Calculated properties

Q: What does r2SCAN+rVV10 shifted to the HSE06 gap give for K$_5$Cl$_4$F (space group I4/mmm, tetragonal)?
A: The long-wavelength refractive index is 1.52, the high-frequency dielectric constant ε$_∞$ is 2.31, the real part of the complex refractive index at 589 nm is 1.53, the long-wavelength birefringence is 0.000, the double refraction for 589 nm light is 0.000 and the Abbe value is 54.